Calculated properties

a free-standing (0001) film of 7 cation layers cut from wurtzite (P63mc) AlN, 2×2 cell, with 3 × (OH⁻ added on the positive face and H⁺ added on the negative face), doped with 1 Ga for Al per 33 Å² cell, dopants in the outermost cation layer at the polarization's positive face / r²SCAN+rVV10 (remark: not checked against measurements) / solution energy (taking up wurtzite GaN and giving off wurtzite AlN) 0.067 eV per Ga